First-principles data

When a Ni interstitial defect (Niᵢ) in 4H-carborundum (4H, q = +1, S = 1/2, phonon–free-carrier scattering neglected, isotropic average) is calculated with PBEsol (partly with r2SCAN force constants) + T-matrix and Boltzmann transport (remark: the same calculation in r2SCAN missed its lab check on dopants that give free carriers; the defect's scattering is probably a little low; leaves out scattering by the defect's spin or reorientation; rough, as it's largely extrapolated to long waves; rough, as its electronic state depends on the k-points; sensitive to a small gap between the defect's levels), the k_L (300 K, defect conc. 1e21 cm⁻³) is 65.8 W m⁻¹ K⁻¹.

When substitutional S on the O site (S_O) in monoclinic gallium sesquioxide (threefold-coordinated O site with two octahedral Ga neighbors, charge state +2, S relaxed off-site, no free-carrier scattering, direction-averaged) is calculated with r2SCAN + T-matrix and Boltzmann transport (remark: this method missed its lab check on dopants that give free carriers; the defect's scattering is probably a little low), the κ_lat(300 K) at a defect concentration of 1×10¹⁷ cm⁻³ is 18.7 W m⁻¹ K⁻¹, the lattice thermal conductivity at 300 K for a defect concentration of 1 × 10¹⁸ cm⁻³ is 18.7 W m⁻¹ K⁻¹, the κ_lat(300 K) at a defect concentration of 1×10¹⁹ cm⁻³ is 18.1 W m⁻¹ K⁻¹, the κ_L at 300 K with 1 × 10²⁰ defects/cm³ is 14.7 W m⁻¹ K⁻¹ and the k_L (300 K, defect conc. 1e21 cm⁻³) is 7.86 W m⁻¹ K⁻¹.

When substitutional Co on the Zn site (Co_Zn) in wurtzite zinc monoxide (P6₃mc) (charge state 0, 3 unpaired spins, isotropic average) is calculated with PBEsol (partly with r2SCAN force constants) + T-matrix and Boltzmann transport (remark: the same calculation in r2SCAN missed its lab check; leaves out scattering by the defect's spin or reorientation; the change in the bonds probably reaches beyond the atoms calculated; sensitive to a small gap between the defect's levels), the κ_lat(300 K) at a defect concentration of 1×10¹⁷ cm⁻³ is 46.4 W m⁻¹ K⁻¹, the lattice thermal conductivity at 300 K for a defect concentration of 1 × 10¹⁸ cm⁻³ is 46.4 W m⁻¹ K⁻¹, the κ_lat(300 K) at a defect concentration of 1×10¹⁹ cm⁻³ is 46.2 W m⁻¹ K⁻¹, the κ_L at 300 K with 1 × 10²⁰ defects/cm³ is 45.0 W m⁻¹ K⁻¹ and the k_L (300 K, defect conc. 1e21 cm⁻³) is 36.9 W m⁻¹ K⁻¹.